First-principles data

Formula & Symmetry & Case & Theory & Result & expt. \\
\hline
hexagonal ordered Si0.5Ge0.5 & P6_3/mmc, No. 194 & - & optB88-vdW & volume per atom 19.3 Å3/atom & - \\
GeNiSi & F-43m & on the lattice of CoNiSi & PBEsol & avg. NN distance rNN 2.291 Å; mean Ge-site bond distance (CN = 4) 2.291 Å & - \\
orthorhombic ordered Sn0.5Ge0.5O & Pmc2_1, No. 26 & - & LDA & conduction-band effective mass 0.41 mₑ & - \\
rock-salt SrO & - & - & r2SCAN & calculated smallest valence-to-conduction band gap at the same k-point 3.847 eV & smallest direct gap 5.79 eV (NaCl structure, 2 K, at X) \\